Sr3Ga2O6 (space group I4/mmm) was studied in PET-MAD-S 1.6+D3(BJ) (machine-learned potential) (remark: without LO-TO splitting), where its highest-frequency Γ mode without LO–TO splitting equals 655 cm^-1.
RuGa$_2$ (space group Fddd) (+2% biaxial strain in the (100) plane) was studied in PBEsol (remark: without LO-TO splitting), where its highest-frequency Γ mode without LO–TO splitting equals 273 cm^-1.